We ran PBEsol on rescaled r2SCAN geometries on one S atom captured by the Si monovacancy in Ni2Si (Pnma) (S next to 9 Ni) (remark: not checked against measurements; the small cell strains the interstitial, raising its energy) and found that its E_b of interstitial S to the vacancy (no ZPE, E_b > 0 for attraction) is 4.70 eV and its trapping energy of interstitial sulfur at the vacancy (positive if trapping is favourable, including r2SCAN zero-point energy) is 4.71 eV.